| Crystal | Space group | Case | Method | Remark | Result |
|---|---|---|---|---|---|
| tetragonal MoKPO5Cl | P4/nmm | Se at the P position (SeP), 1 in 4 | r²SCAN+D3(BJ)-ATM | - | net magnetic moment of the simulation cell (spin only) 3 Bohr magnetons |
| LiNbO3-type zinc metatitanate | - | Mg at the Ti position (MgTi), 25% Mg | TM | - | net magnetic moment of the simulation cell (spin only) 1.998 Bohr magnetons; maximum spin magnetic moment on a single atom 0.337 Bohr magnetons |
| hexagonal ordered GaSe0.25S0.75 | P-6m2 | Zn at the Ga position (ZnGa) (site 4 of 4), 1 in 24 | r²SCAN+rVV10 | doubtful | net magnetic moment of the simulation cell (spin only) 0.125 Bohr magnetons; maximum spin magnetic moment on a single atom 0.018 Bohr magnetons |
| phenacite-type germanium nitride | - | Be at the Ge position (BeGe), 1 in 18 | PBEsol | doubtful: the moment doesn't fit the electron count, so bands are partly filled on this k-mesh | net magnetic moment of the simulation cell (spin only) 1.889 Bohr magnetons; maximum spin magnetic moment on a single atom 0.392 Bohr magnetons |
| triclinic Rh2BaF12 | P-1 | O at the F position (OF) (site 2 of 6), 1 in 24 | r2SCAN | - | net magnetic moment of the simulation cell (spin only) 9 Bohr magnetons; maximum spin magnetic moment on a single atom 1.096 Bohr magnetons |
| trigonal YCaNaF6 | P3 | neutral F self-interstitial (F_i), 27-atom cell | r2SCAN | - | net magnetic moment of the simulation cell (spin only) 1 Bohr magnetons; maximum spin magnetic moment on a single atom 0.523 Bohr magnetons |
| AgCd2AlS4 | I-42m | Hg substituting for Al, 1 in 4 | LDA | doubtful: the moment doesn't fit the electron count, so bands are partly filled on this k-mesh | net magnetic moment of the simulation cell (spin only) 0.574 Bohr magnetons; maximum spin magnetic moment on a single atom 0.079 Bohr magnetons |
| LaAgSeTe | P21/c | Co substituting for Ag, 12.5% Co | PBEsol | - | net magnetic moment of the simulation cell (spin only) 2 Bohr magnetons; maximum spin magnetic moment on a single atom 1.627 Bohr magnetons |